First-principles data

DD-PBE0 on HSE06 geometries gives Tc replacing Ga in β-Ga$_{2}$O$_{3}$ in C2/m, monoclinic (charge +3, spin 1/2, on the Ga site with 4 O at a mean 1.84 Å, about Cs symmetry, nucleus: Ga with 4 O at 1.81 to 1.97 Å, 3.16 Å from the atom with the most spin, mean of 2 alike) a quadrupole coupling eQVzz/h of ⁶⁹Ga of 54.8 MHz and a net spin on the atom (in its Voronoi cell) of 0.006 electrons.
HSE06 hybrid DFT gives interstitial Ag in wurtzite GaN in P63mc (charge +2, spin 1/2, about Cs symmetry, nucleus: Ga with 4 N at 1.85 to 2.11 Å, 1 Ag at 2.35 Å and 3 Ga at 2.58 to 2.67 Å, part of the defect, 3.54 Å from the atom with the most spin) a quadrupole coupling eQVzz/h of ⁶⁹Ga of -41.4 MHz, a field-gradient asymmetry η of 0.86, a net spin on the atom (in its Voronoi cell) of 0.000 electrons, a net s spin on the atom (in its PAW sphere) of 0.001 electrons, a net p spin on the atom (in its PAW sphere) of -0.002 electrons and a net d spin on the atom (in its PAW sphere) of 0.001 electrons.